Task: estimate the r2SCAN meta-GGA result for the (101) surface of ordered BaZr0.125Ti0.875O3 (space group I4mm, #107).
Answer: surface energy 1.3 J/m2

Q: What does r2SCAN meta-GGA give for the (001) surface of Rh5Pt2 (space group C2/m, #12)?
A: The surface energy is 2.6 J/m2.